First-principles data

formula & space group & case & functional & remark & A$_{iso}$(¹³⁹La) [MHz] & lanthanum-139 axial hyperfine parameter b (with A∥ = a + 2b) [MHz] \\
\hline
hexagonal La2O3 & P-3m1 & Si on La's site next to interstitial O, charge +2, spin 1/2, about Cs symmetry, nucleus: La with 7 O at 2.34 to 2.77 Å, 4.77 Å from the atom with the most spin & DD-PBE0 on HSE06 geometries & the isotropic part lacks core polarization & 4.48 & 0.79 \\